Simulation summary

Compound	System	Functional	Remark	Result
gaseous MoF	name: molybdenum monofluoride	PBE0-D3(BJ)//ωB97X-D3(BJ)	not checked against measurements	vertical ionization energy 8.11 eV; adiabatic ionization energy 8.05 eV; electron affinity (vertical) 0.64 eV
O vacancy with added H near the amorphous HfO2/amorphous InGa3Zn2O8 interface	at a depth of 1.4 Å in amorphous InGa3Zn2O8 from interface 1	r2SCAN	one site in one model; includes a wider rearrangement of the stack; a lower structure may be missing; the passivant doesn't stay bonded at the defect; not checked against measurements	Eb(H) at constant q = +2 (vs. free H atom, Eb > 0 means bound) 1.39 eV
Be-substituted TiO2 in the brookite phase (1 Be replacing Ti, 1 O vacancy, 16-f.u. cell)	minimum-energy configuration among those examined, symmetry P1, at zero applied stress	r2SCAN+rVV10	not checked against measurements; the brookite cell is partly reconstructed; the brookite cell's phonons weren't tested	average Ti bond length 1.927 Å; effective co-ordination number of titanium 5.4; average Be bond length 1.655 Å; effective co-ordination number of beryllium 3.6
exchange reaction SiHCl3(g) + AlI3(g) → SiHCl2I(g) + AlClI2(g)	-	r2SCAN-D4//ωB97X-D3(BJ)	not checked against measurements	enthalpy of activation at 298 K (singlet pathway, from separated reactants) 55.1 kJ/mol
4H-silicon carbide	substitutional Ti on the Si site, 4H polytype, charge -1, spin 1/2, on the quasi-cubic site of Si, about C1 symmetry, nucleus: Si with 4 C at 1.83 to 1.90 Å, 3.15 Å from the atom with the most spin	r2SCAN on HSE06 geometries	not fully relaxed; sensitive to the k-mesh	N↑ − N↓ in the atom's Voronoi cell 0.011 electrons
the reaction OSiO* → SiO* + O* on Ru/Si-terminated CsCl-type RuSi(110)	-	harmonic transition-state theory on rev-vdW-DF2	this method missed its lab check on barriers; the surface itself rearranges; a pose that displaces a surface atom is lower	log10 of the rate constant of the forward reaction in s⁻¹ at 200 °C 1.4; log10 of the rate constant of the forward reaction in s⁻¹ at 300 °C 3.5; log10 of the rate constant of the forward reaction in s⁻¹ at 400 °C 4.9
W(110) (clean surface)	surface W atom (bonded to 10 W, and to O and Ru of the adsorbate; 0.1 Å above the adsorbate-free surface's top heavy atom; one of 2 alike) beside reacted RuO4 (split into Ru (on W) and 4 × O (on W)), surface coverage 0.88 nm⁻²	r2SCAN on r2SCAN+rVV10 geometries	other products may be lower	Bader effective charge of tungsten in the ground state 0.41 e; Bader charge of W with the core hole (hole charge included) -0.16 e; difference between the highest and lowest initial-state W 4f7/2 shifts of like atoms 0.12 eV
theta-alumina	substitutional F on the O site, ground-state configuration in each charge state	r2SCAN	not checked against measurements	transition level (−/+) above Ev 5.29 eV; pressure derivative of the (+1/-1) level position above the valence-band maximum 17 meV/GPa; rate of change with pressure of EC − ET for the (+1/-1) level 28 meV/GPa
a-HfO2 (6.7 OH/nm²)	reaction O-H* + HfCp(NMe2)3 → O-Hf(C5H5)(NMe2)2* + HNMe2 (HfCp(NMe2)3 = (cyclopentadienyl)tris(dimethylamido)hafnium) at a full inhibitor layer of butyltrihydroxysilane (bound by Si(nBu)(OH)3 + OH* → SiC4H11O3* + H2O; 4.2 per nm²), surface cell area 1.19 nm², p = 10 Pa	transition-state theory on HSE06-D3(BJ)//r2SCAN+rVV10	not checked against measurements; from a constrained structure, not a true saddle; one patch of a glass that a learned potential made; the final products' energy is unknown; the reference layer relaxed to a lower form; with estimated vibrations	log10(r_net / s⁻¹) per site at 150 °C, competing reactions neglected -83.8; log10(r_net / s⁻¹) per site at 250 °C, competing reactions neglected -69.1; log10(r_net / s⁻¹) per site at 350 °C, competing reactions neglected -59.2
the aqueous equilibrium [Ru(HO2)(H2O)5]²⁺ ⇌ [Ru(HO2)(OH)(H2O)4]⁺ + H⁺	ligand, in any protonation state: peroxide	ωB97M-V/SMD//B3LYP-D4 with no outer waters and a literature proton hydration energy	this method missed its lab check; the method's mean absolute error on like measurements is 4.1 log units	acid ionization constant (pK_a) at 25 °C -0.5; standard Gibbs free energy of reaction at 25 °C -3.1 kJ/mol
gas-phase reaction Sb(vinyl)3 → Sb(vinyl)2 + vinyl	-	CCSD(T)//PBE0-D3(BJ)	not checked against measurements	bond dissociation energy at 298 K (as an enthalpy) 267.9 kJ/mol
phosphosilicate glass (PSG) with P:Si = 1:8 (Si32P4O74 model)	reaction Si-O + H2 → Si-H + H-O of one molecule with one Si-O bond, TS, one representative site with initial d(Si–O) = 1.63 Å and ∠Si–O–Si = 130°, attacked Si neighbors 4 O, leaving O neighbors 2 Si	r2SCAN+rVV10	the glass is a bond-switching model	net charge on the attacked Si by Bader partitioning 3.21 e; leaving O Bader charge -1.53 e; Bader charge of the molecule's attacking hydrogen -0.53 e; net atomic charge of the transferred H from Bader analysis 0.50 e